A neutral niobium vacancy in Mn3NbTi2 [P4/mmm, tetragonal] (relative to the pure elements, supercell of 24 atoms) was studied in DFT (PBEsol), where its formation energy equals 4.38 eV.